Crystal, Case, Method, Remark, Quadrupole coupling C_Q of ⁶⁷Zn [MHz], Field-gradient asymmetry η
amorphous Ga-Zn oxide (Ga:Zn = 1:5), "Zn atom (with a share of the trapped electrons; neighbours O at 2.01, 2.07 and 2.16 Å; nearest metal Zn at 2.44 Å; 1.72 Å from the defect) at an O vacancy (charge 0; the missing O was bonded to 4 Zn; nearest metals Zn at 1.5 Å, Zn at 1.7 Å, Zn at 2.4 Å, Zn at 2.9 Å and Zn at 3.0 Å)", LAK on r2SCAN geometries, such values missed their lab check; a learned potential made the glass; includes a lasting rearrangement of the glass, 17.6, 0.83